* Y2O3(111) (bixbyite phase, hydroxylated, 3.1 μ-OH/nm²) + 2.1 adsorbed HCl/nm², 1.94 nm² cell: r2SCAN+rVV10 (remark: a rebuilt layer, which a real surface needn't reach) change in vacuum level on surface modification, aligned to the potential in the slab interior 0.26 eV
* α-quartz SiO2(0001) with 9.7 F per nm², etch step (*O)SiF3 + H(g) → *O• + SiHF3(g) (H• breaking the last Si-O back bond, from the Si side; once the site has reacted with 1 HF), 1.44 nm² cell: HSE06-D3(BJ)//r2SCAN+rVV10 (remark: its electronic state is in doubt; one edge is a state of the slab's back) computed HOMO–LUMO gap of the thin slab at the transition state, including surface states 0.87 eV
* H2O2/NH3 oxidation of the Ge-Ge bond in GeH(GeH3)(OH)-GeH3, a cluster model of germanium, in water, 3 further explicit waters, etchant at 1 mol/L, its parts already together, one-step oxidation: ωB97M-V/SMD//B3LYP-D4 (remark: this method missed its lab check; ωB97M-V's barriers for Ge and SiGe are far above those from measured etch rates) contribution of the gas-phase electronic energy to Δ‡G at T = 25 °C 45.5 kJ/mol, implicit solvation contribution to the free energy barrier at 25 °C 2.6 kJ/mol, ZPE contribution to ΔG‡ at 25 °C 6.5 kJ/mol, thermal enthalpy correction to ΔG‡ (excluding ZPE) at 25 °C -1.2 kJ/mol, activation entropy term −TΔS‡ at 25 °C 60.2 kJ/mol
* Ti adatom on Au(100): r2SCAN+rVV10 (remark: this method missed its lab check on barriers; the adatom is metastable, as it's lower once it enters or rearranges the surface; functionals disagree on its spin) surface migration energy by the hopping mechanism, easiest direction 1.076 eV, exchange diffusion barrier with a surface atom 0.146 eV
* beta-Ga2O3 in C2/m, Zn on Ga's site next to Zn on Ga's site, charge -1, spin 1/2, on the Ga site with 4 O at a mean 1.84 Å and the Ga site with 4 O at a mean 1.84 Å, about Cs symmetry, nucleus: Ga with 4 O at 1.83 to 1.86 Å, 3.28 Å from the atom with the most spin, mean of 2 alike: r2SCAN on HSE06 geometries C_Q(⁶⁹Ga) 14.5 MHz, local spin population from Voronoi analysis -0.002 electrons
* acac loss from adsorbed Rh(C2H4)(acac), giving Rh(C2H4)* + acac*, on Rh(100), acac: acetylacetonate: rev-vdW-DF2 (remark: this method missed its lab check) activation energy (E_a) relative to the adsorbed reactant state 0.47 eV
* WOF3–F bond-breaking step WOF4* → WOF3* + F* on Si-terminated t-WSi2(112) with 4.8 CH3 nm⁻² preadsorbed, 1.24 nm² cell: r2SCAN+rVV10//rev-vdW-DF2 (remark: the same calculation in rev-vdW-DF2 missed its lab check on clean surfaces' barriers; the layer rearranges into a higher form than its reference, and a lower one may exist; it binds differently on the clean surface; the clean surface's value is doubtful) E_TS(covered) − E_TS(clean), both relative to the gas phase 1.83 eV
* ferroelectric LiTaO3 in R3c, Zn on Ta's site: DD-RSH-CAM (remark: this charge state isn't settled) closest zinc–oxygen distance, charge state +1 1.88 Å, off-center displacement of Zn (charge state +1) 0.69 Å
* amorphous In-Ga oxide (In:Ga = 1:1), O atom (bonded to 3 In and 1 Ga; 3.53 Å from the defect) at interstitial H (charge -1; as H on metal; nearest metals Ga at 1.5 Å, Ga at 2.6 Å, Ga at 2.9 Å, In at 2.9 Å and Ga at 3.0 Å): r²SCAN (remark: such values missed their lab check; a learned potential made the glass; usually not the lowest form at this charge; includes a lasting rearrangement of the glass) ¹⁷O quadrupolar coupling constant C_Q 3.92 MHz, η_Q 0.67
* reaction iPr-amd* → CH3CH(CH3)NCCH3* + CH3CH(CH3)N* on Al-terminated Ni2Al3(10-11), iPr-amd: N,N'-diisopropylacetamidinate: harmonic transition-state theory on RPBE//rev-vdW-DF2 log10 of the rate constant of the forward reaction in s⁻¹ at 200 °C 3.4, log10 of the rate constant of the forward reaction in s⁻¹ at 300 °C 5.0, log10 of the rate constant of the forward reaction in s⁻¹ at 400 °C 6.1, base-10 logarithm of the per-site reverse rate constant in s⁻¹ at 300 °C and unit coverages 0.6
* gas-phase oxidative addition Rh(MeCp) + SiHCl3 → RhH(SiCl3)(MeCp): ωB97X-D3(BJ) (remark: an atom bridges the metal and another atom in the product) reaction entropy ΔS_r (298 K, 1 bar) -188.3 J/(mol K), ZPE contribution to the enthalpy of reaction 5.4 kJ/mol
* hydroxylated monoclinic HfO2(-111), with 2.3 terminal OH and 2.3 bridging OH per nm², one impact of a neutral 50 eV Ar atom, incident along the normal, aimed at a point 0.1 Å from the highest Hf atom, on a line that passes 1.78 Å from O 0.7 Å below the top and 0.10 Å from Hf 1.7 Å below the top, slab at 0 K: r2SCAN molecular dynamics (remark: the pseudopotentials make the closest collision's repulsion too high; the total energy wasn't well conserved; one trajectory, not a mean) peak recoil kinetic energy of any single O atom in the slab 5.21 eV, peak recoil kinetic energy of any single Hf atom in the slab 24.97 eV, peak recoil kinetic energy of any single H atom in the slab 0.41 eV
* bare Co(0001), surface Co atom (bonded to 9 Co, and to P of the adsorbate; 0.1 Å above the adsorbate-free surface's top heavy atom) beside intact adsorbed PH3, coverage 1.19 per nm²: r2SCAN ΔSCF on r2SCAN+rVV10 geometries (remark: its lab check passed, but had no case like this; at best metastable, as a reacted form is lower; about the mean of a spin-split line) E_B(Co 2p3/2) − E_B(substrate Co 2p3/2) -0.06 eV, initial-state component of the Co 2p3/2 binding energy shift with respect to the substrate line -0.14 eV, final-state contribution to the Co 2p3/2 core-level shift relative to the substrate peak 0.08 eV
* clean Al(111), surface Al atom (bonded to 9 Al, and to O of the adsorbate; level with the adsorbate-free surface's top heavy atom; one of 4 alike) beside the adsorbed product of the step O2 → O* + O* (O2 dissociates at its O-O bond), coverage 0.91 per nm²: r2SCAN+rVV10 (remark: the product may have lower forms) shortest Al–Al bond length 2.76 Å, longest Al-Al bond distance 3.00 Å, substrate–adsorbate bond distance d(Al–O) 1.84 Å
* β-Si3N4(0001) with a density of 6.0 nm⁻² F and 6.0 nm⁻² NH, recoil ejection of H from the surface, kick 25° from the outward normal at a random open azimuth to the H atom, which has 1 H-N bond to the surface and lies 0.45 Å below the highest atom, 1.50 nm² cell at 0 K: r2SCAN+rVV10 on r2SCAN geometries (remark: not checked against measurements) energy required to fully detach neutral H without re-optimisation of any atomic positions 5.05 eV
* otherwise bare amorphous InGaZnO4 slab carrying 7.7 adsorbed HBr per nm², removal of one surface atom as ZnBr2(g), 1.16 nm² cell: rev-vdW-DF2//r2SCAN+rVV10 (remark: not checked against measurements; a rebuilt layer, which a real surface needn't reach; an upper bound; one patch of a glass that a learned potential made) ΔE_rem (minimum over sites found, any ligands supplied by the surface) 1.43 eV
* reaction 0.3617 W(s) + H2O(g) → 0.02128 W17O47(s) + H2(g): optB88-vdW//rev-vdW-DF2 (remark: not checked against measurements) reaction energy without zero-point or thermal corrections -0.85 eV, reaction free energy ΔG(T = 200 °C, p_i = 1 bar for each gas) -0.83 eV, reaction free energy ΔG(T = 300 °C, p_i = 1 bar for each gas) -0.79 eV, reaction free energy ΔG(T = 400 °C, p_i = 1 bar for each gas) -0.76 eV
* hydroxylated α-Al2O3(0001), with 15.3 bridging OH per nm², then modified (OH replaced by Cl: 0.7 per nm²), recoil ejection of Cl from the surface, kick along the outward normal to the Cl atom, which has 1 Cl-Al bond to the surface and is outermost, 1.37 nm² cell at 0 K: RPBE on r2SCAN geometries (remark: not checked against measurements) energy required to fully detach neutral Cl without re-optimisation of any atomic positions 4.67 eV
* the first transition state in the aqueous oxidation of the Si-Ge bond of Si(OH)F2-GeH3 (a cluster model of SiGe) by H2O2, 3 further explicit waters, etchant at 1 mol/L, multistep oxidation; at this point: Si-O forms and H transfer: ωB97M-V/SMD//B3LYP-D4 Wiberg bond index (WBI) for the Si-Ge bond to the departing group 0.86, net atomic charge of the silicon centre from intrinsic atomic orbitals 1.62 e, intrinsic atomic orbital (IAO) charge of the departing germanium 0.13 e, Wiberg index of the developing Si···O bond 0.41
* one Ir atom in W(100) (substitutional site, top surface layer): r2SCAN+rVV10 on rescaled rev-vdW-DF2 geometries (remark: the same calculation in rev-vdW-DF2 missed its lab check on pure metals) substitution energy E_sub (Ir on the W site, elemental solid reference states) -0.99 eV, E_segr from a like site at 4.6 Å depth to this site (negative if exothermic) -1.53 eV
* amorphous In-Zn mixed oxide with a molar In-to-Zn ratio of 2:1, O atom (bonded to 4 In; 2.98 Å from the defect) at an O vacancy (charge +2; the missing O was bonded to 3 In and 1 Zn; nearest metals In at 2.3 Å, In at 2.3 Å, In at 2.6 Å, Zn at 2.7 Å and In at 3.3 Å): r²SCAN (remark: not checked against measurements; a learned potential made the glass; includes a lasting rearrangement of the glass; without the cell's charged background, about 0.2 eV higher per unit of positive charge; with the core hole its sign may differ) ΔE_B(O 1s, initial state) with respect to the pristine-film O average 0.22 eV, initial-state O 1s core-level shift (CLS) from the same atom's binding energy in the pristine structure 0.30 eV
* the reaction cyclo[CH(O)CH2CH2CHCHCH2CH2CH]* → cod* + O* on Ir(100), cod: 1,5-cyclooctadiene: optB88-vdW//rev-vdW-DF2 (remark: not checked against measurements) reaction energy relative to isolated adsorbed species, without coadsorbate interactions -0.61 eV
* hexagonal Ga1 N1 in P63mc, Na_i at a perfect screw dislocation on the basal plane, Burgers vector 1/3⟨11-20⟩, line along ⟨11-20⟩, core structure: shuffle set, in the middle of a six-membered ring, one defect per 12.7 Å of line: HSE06 on r2SCAN geometries (remark: the same calculation in r2SCAN missed its lab check in Si; the core shifts or is rebuilt, so it depends on the defects' spacing) binding energy to the dislocation (positive = attractive) at a Fermi level 0.16 eV above the VBM 1.16 eV, binding energy to the dislocation (positive = attractive) at a Fermi level 2.98 eV above the VBM 2.46 eV
* decomposition of adsorbed Si2H6 to adsorbed SiH3SiH2 and adsorbed H on silicon-terminated NiSi2(111) with 15.6 preadsorbed silicon atoms per square nanometer, 1.15 nm² cell: optB88-vdW//rev-vdW-DF2 (remark: the same calculation in rev-vdW-DF2 missed its lab check on clean surfaces' barriers; it binds differently on the clean surface) E_TS(covered) − E_TS(clean), both relative to the gas phase 0.24 eV